Simulation summary

r²SCAN+rVV10 run on GeCl4 on hydroxylated monoclinic HfO2(-111) with 2.3 terminal and 2.3 bridging OH per nm², coverage 0.76 per nm², intact (remark: at best metastable, as a reacted form is lower in r2SCAN+rVV10) finished: net Bader charge on the adsorbate = -0.18 e, vacuum level shift on adsorption = 0.86 eV
RPBE ΔSCF on r²SCAN+rVV10 geometries run on pristine Mo(110), N atom (bonded to N, and to 3 Mo of the surface; one of 2 alike) of intact adsorbed N2, coverage 0.89 per nm² (remark: not checked against measurements) finished: core-level N 1s binding-energy shift (relative to N bonded to N in gaseous N2, after adding the adsorbate-free surface's work function) = -6.82 eV
harmonic transition-state theory on rev-vdW-DF2 run on surface reaction CH2CHCHCH_ads → CHCHCHCH_ads + H_ads on TiN(100), N/Ti termination (remark: this method missed its lab check on barriers) finished: log10 of the forward rate constant in s⁻¹ (200 °C) = -1.3, log10 of the forward rate constant in s⁻¹ (300 °C) = 1.1, log10 of the forward rate constant in s⁻¹ (400 °C) = 2.8, log10 of the backward rate constant in s⁻¹ (300 °C, per site at unit coverages) = 9.5
scalar-relativistic PBE0 run on an isolated pair of neutral Y and Tc atoms, lowest electronic state found, relative to the separate atoms (remark: not checked against measurements) finished: interaction energy (0.7 Å apart) = 820.3 eV, interaction energy (0.8 Å apart) = 502.8 eV, interaction energy (0.9 Å apart) = 305.2 eV, interaction energy (1 Å apart) = 184.0 eV, interaction energy (1.1 Å apart) = 111.1 eV, interaction energy (1.2 Å apart) = 66.79 eV
DFT (r2SCAN) run on wurtzite AlN with Zn on 18.8% of the cation sites and compensating vacancies on 6.25% of the N sites, stress-free, one quasi-random Al39Zn9N45 cell (remark: the same calculation in r2SCAN+rVV10 missed its lab check) finished: optical permittivity perpendicular to c = 4.51, optical permittivity along c = 4.82
harmonic transition-state theory on rev-vdW-DF2 run on CHNH2* → NH2* + CH* on the Si-terminated HfSi(210) surface (b < c < a) (remark: this method missed its lab check on barriers) finished: log10 of the forward rate constant in s⁻¹ (200 °C) = 4.6, log10 of the forward rate constant in s⁻¹ (300 °C) = 6.2, log10 of the forward rate constant in s⁻¹ (400 °C) = 7.4, log10 of the backward rate constant in s⁻¹ (300 °C, per site at unit coverages) = 2.6
r²SCAN+rVV10 run on hydroxylated bixbyite In2O3(111) with a bridging OH coverage of 3.4 per nm², in which 0.6 OH per nm² have been replaced by F, 1.78 nm² cell finished: shift of the vacuum level from the unmodified surface (against the potential deep in the slab) = 0.25 eV
DFT (r2SCAN) run on reduced-density amorphous InGaZnO4 (ρ = 5.24 g cm⁻³), O atom (bonded to 2 In and 1 Zn; 1.68 Å from the defect) at interstitial H (charge -1; as a hydroxyl; nearest metals Ga at 2.5 Å, In at 2.6 Å, Zn at 2.8 Å, In at 3.0 Å and In at 3.1 Å) (remark: such values missed their lab check; a learned potential made the glass; metals trap two of the electrons, and in HSE06 such forms are almost never as stable as charge +1) finished: quadrupole coupling C_Q of ¹⁷O = 3.33 MHz, field-gradient asymmetry η = 0.67